Within DFT-PBEsol, substitutional Ba on the Cs site (Ba_{Cs}) (next to 6 H) in Cs3H2Br (space group P-3m1, no. 164) (substitution level 1/12) is found to have a ΔE_sub of 0.3 eV. Substitutional Ge on the Sb site (Ge_{Sb}) in Nb2CSb (space group R-3m, no. 166) (substitution level 1/13) was studied in DFT-r2SCAN (remark: doubtful), where its ΔE_sub equals 0.1 eV. Within PET-OMat-S (machine-learned potential), substitutional Ni on the Pt site (Ni_{Pt}) (next to 2 Ag and 10 Pt) in Pt13Ag3 (space group P-6m2, no. 187) (substitution level 1/26) is found to have a ΔE_sub of 0.0 eV. Within DFT-r2SCAN, substitutional Zr on the vanadium site (Zr_{V}) (next to 3 F and 3 O) in V4O3F5 (space group Imm2, no. 44) (substitution level 1/12) is found to have a ΔE_sub of -1.9 eV. Substitutional Ga on the Sn site (Ga_{Sn}) in CuSn2 (space group Fm-3m, no. 225) (substitution level 1/16) was studied in DFT-PBEsol (remark: doubtful), where its ΔE_sub equals 0.0 eV. Within PET-MAD-S 1.6 (machine-learned potential), substitutional Sc on the Ta site (Sc_{Ta}) in TaNb2W5 (space group I4/mmm, no. 139) (substitution level 1/4) is found to have a ΔE_sub of 0.8 eV. Within r2SCAN+D4, substitutional S on the I site (S_{I}) in SbSeI (space group P21/c, no. 14) (substitution level 1/12) (remark: doubtful: it includes the strain energy of another functional's geometry) is found to have a ΔE_sub of 1.5 eV. Substitutional Cd on the In site (Cd_{In}) (site 2 of 3) in Ba2AgZn3In4 (space group C222, no. 21) (substitution level 1/12) was studied in PET-MAD-S 1.6 (machine-learned potential), where its ΔE_sub equals 0.4 eV. Co substituting for Rh (12-fold site) in LaSc2Rh9 (space group C2/m) (1 in 27) was studied in SevenNet-l3i5 (machine-learned potential), where its ΔE_sub equals 0.3 eV. Within SevenNet-l3i5 (machine-learned potential), Na substituting for Hf in HfZrN2 (space group P-6m2) (1 in 9) is found to have a ΔE_sub of 3.3 eV. Sr substituting for Ac in AcScO3 (space group Imma) (1 in 8) was studied in PET-OMat-S (machine-learned potential), where its ΔE_sub equals 2.4 eV. Substitutional Pt on the Rh site (Pt_{Rh}) in Rh2In9 (space group P21/c, no. 14) (substitution level 1/8) was studied in DFT-r2SCAN, where its ΔE_sub equals 0.0 eV. Within vdW-DF2, As substituting for Al (12-fold site) in Mn3Al10 (space group P63/mmc) (1 in 20) (remark: doubtful: it includes the strain energy of another functional's geometry) is found to have a ΔE_sub of 1.6 eV. Substitutional Ag on the Bi site (Ag_{Bi}) (next to 1 Bi and 3 Pd) in PtPd3Bi8 (space group R-3, no. 148) (substitution level 1/16) was studied in DFT-r2SCAN, where its ΔE_sub equals 1.0 eV. Within HSE06+D3(BJ), Sb substituting for Sn in TiSnSe4 (space group P-3m1) (1 in 6) is found to have a ΔE_sub of 1.1 eV. Within DFT-PBEsol, Zn substituting for Pt (7-fold site) in Nb4Pt5Sn5 (space group P1) (1 in 10) (remark: doubtful) is found to have a ΔE_sub of 3.1 eV. Within DFT-PBEsol, substitutional Bi on the Sb site (Bi_{Sb}) (next to 1 Co, 1 Rh and 2 Sb) in RhCo3Sb12 (space group R-3, no. 148) (substitution level 1/24) is found to have a ΔE_sub of 0.4 eV. Substitutional P on the Ge site (P_{Ge}) in LaYGeSe (space group R3m, no. 160) (substitution level 1/7) was studied in PET-OMAD-S (machine-learned potential), where its ΔE_sub equals -1.7 eV. Within DFT-r2SCAN, substitutional Sb on the Sn site (Sb_{Sn}) in SnGeSi4 (space group I-4m2, no. 119) (substitution level 1/5) (remark: doubtful) is found to have a ΔE_sub of 0.6 eV. Within HSE06+D3(BJ), substitutional vanadium on the Nb site in 1T-NbS2 (substitution level 1/9) (remark: doubtful: it includes the strain energy of another functional's geometry) is found to have a ΔE_sub of -0.1 eV. Substitutional P on the O site (P_{O}) (site 4 of 4) in NbVO5 (space group Pnma, no. 62) (substitution level 1/20) was studied in DFT-HSE06, where its ΔE_sub equals 5.5 eV. Substitutional Bi on the Sb site (Bi_{Sb}) in Hf2GeSb (space group R3m, no. 160) (substitution level 1/13) was studied in DFT-r2SCAN, where its ΔE_sub equals 0.8 eV. Within MS1, substitutional Hf on the Nb site (Hf_{Nb}) in Nb2Zn3Ga (space group R-3m, no. 166) (substitution level 1/8) (remark: doubtful: it includes the strain energy of another functional's geometry) is found to have a ΔE_sub of -0.2 eV. N substituting for C in Ti2CSb (space group R-3m) (1 in 7) was studied in DFT-r2SCAN, where its ΔE_sub equals -1.5 eV. Na substituting for Sr in SrCa2ZnN (space group Pmmm) (1 in 6) was studied in DFT-r2SCAN, where its ΔE_sub equals 1.0 eV. Substitutional Lu on the Y site (Lu_{Y}) in YB4 (space group P4/mbm, no. 127) (substitution level 1/8) was studied in DFT (LDA) (remark: doubtful: it includes the strain energy of another functional's geometry), where its ΔE_sub equals 0.4 eV. Within r2SCAN+D3(BJ)-ATM, substitutional Ta on the Ca site (Ta_{Ca}) in cubic antiperovskite Ca3GeO (substitution level 1/24) is found to have a ΔE_sub of 4.0 eV. Within DFT-PBEsol, substitutional Na on the Sr site (Na_{Sr}) in SrCaHgP2 (space group Cmc21, no. 36) (substitution level 1/6) is found to have a ΔE_sub of 2.2 eV. Within DFT-r2SCAN, substitutional Cd on the Si site (Cd_{Si}) in Zn2SiO4-II (substitution level 1/4) is found to have a ΔE_sub of 10.2 eV. Substitutional Cd on the Na site (Cd_{Na}) in Na2Ti6O13 (space group C2/m, no. 12) (substitution level 1/4) was studied in r2SCAN+rVV10, where its ΔE_sub equals 3.0 eV. Bi substituting for Pb (site 1 of 2) in Pb2ZrNbO6 (space group R3m) (1 in 8) was studied in DFT-PBEsol (remark: doubtful: a missing or small moment may come from starting with too little spin, or none), where its ΔE_sub equals 1.1 eV. Substitutional Au on the Rh site (Au_{Rh}) in La2Rh3Ni (space group R-3m, no. 166) (substitution level 1/12) was studied in DFT-HSE06, where its ΔE_sub equals 0.3 eV.